DFT results

Ge3Si11 (Imm2) was studied in PBE, where its harmonic mean of the directional hole effective masses equals 0.191 m0.
Within PBEsol, ordered ZnSn₀.₅Ge₀.₅O₃ (R3) ((101̄0)-plane biaxial strain: +1.6%) (remark: doubtful) is found to have a harmonic mean of the directional hole effective masses of 2.364 m0.
Within PBE, chromium(II) chloride (Pnn2) (remark: doubtful) is found to have a harmonic mean of the directional hole effective masses of 6.830 m0.
CsRbAgAsCl6 (F-43m) (on the lattice of CsRbAgSbCl6) was studied in r2SCAN, where its harmonic mean of the directional hole effective masses equals 0.465 m0.